formula  system  functional  remark  infrared intensity (per cell, field normal to the surface) [km/mol]
β-Si3N4(0001) surface terminated with 6.0 NH2 and 6.0 NH per nm²  band of the antisymmetric Si-N stretch of NH bonded to two Si (one mode per cell) at the reacting site after the step Mo(CO)6 → Mo(CO)5* + CO, 1.5 nm² per periodic cell  rev-vdW-DF2  not checked against measurements; the product may have lower forms; less sure, as it couples to atoms that were held  1.5
α-cristobalite SiO2(101) with a single-silanol density of 4.9 nm⁻²  band of the skeletal bend at CH bonded to two C and Ru (mixed with the bend of CH bonded to two C and Ru; skeletal bend at Ru bonded to five C and two O; the higher in wavenumber of 2 such; one mode per cell) at the reacting site before the step O-Ru(C5H5)* + H2O → O-Ru(OH)* + CpH (earlier: RuCp2 binds at O-H and loses Cp as CpH), 1.6 nm² per periodic cell  r2SCAN+rVV10  not checked against measurements  2.0